Simulation summary

crystal, system, functional, remark, result
ZnTe(001)–Ti interface, -, r2SCAN with HSE06 band edges, this method failed a lab check: a barrier's change between two contacts on one III–V crystal; this method failed a lab check: a barrier's change between two nitrides or other such compounds on Si or Ge, electron barrier 1.13 eV; hole barrier 0.83 eV
P63/mmc Sc2O2S(0001) on Fm-3m PbS(100), -, r2SCAN+rVV10 with HSE06 band edges, -, valence offset (film less substrate) -1.34 eV
Fddd TiGe2(111)/Pnma Ca2Sn(100) stack, -, r2SCAN+rVV10, -, shortest distance across 2.67 Å; interface dipole 2.02 eV
3C-SiC(110)–MgAu interface, -, r2SCAN with HSE06 band edges, this method failed its lab check, electron barrier 0.99 eV; hole barrier 1.23 eV
InAlP (81.25% In)/CdMgSe (43.75% Cd) heterojunction (substrate: ZnSe0.375Te0.625(110)), -, HSE06 + spin-orbit coupling, this method failed a lab check: barrier for electrons, electron barrier from the first layer into the second 0.126 eV
InAsP (81.25% P)/InAlAs (62.5% In) heterojunction (substrate: InP(001)), -, HSE06 + spin-orbit coupling, -, electron barrier from the first layer into the second 0.143 eV; hole barrier from the first layer into the second -0.161 eV; calculated first layer's gap 1.166 eV; calculated second layer's gap 1.149 eV
P6_3/mmc Ti(0001)/P-3m1 BaMg2Bi2(0001), -, r2SCAN+rVV10 with HSE06 band edges, this method failed a lab check: a barrier's change between two metals on one substrate, electron barrier 0.16 eV
SiO2/Si(001) graded interface with Sb substituted for Si, 1.69×10¹⁴ per cm², r2SCAN meta-GGA, a nearly equal site gives another shift; energies inside the oxide are probably several eV too high; an idealized interface; this method failed its lab check, "energy relative to the main interface site (in place of O, in the interior of SiO2) 0.93 eV"